Calculated properties

Zn5CdTe6 (P31m) | bond-order (force field) | polycrystalline shear wave velocity: 1.911 km s⁻¹ | Debye temperature (elastic): 208.9 K
Zr2MgIn (Pmmm) | HSE06 | polycrystalline shear wave velocity: 2.649 km s⁻¹ | Debye temperature (elastic): 314.7 K
MoW2Mn6Pt3 (C2/m) | MACE-MPA-0 (machine-learned potential) | polycrystalline shear wave velocity: 2.589 km s⁻¹ | Debye temperature (elastic): 357.0 K
La2C2N4IBr (Pm) | PBEsol | polycrystalline shear wave velocity: 2.590 km s⁻¹ | Debye temperature (elastic): 333.1 K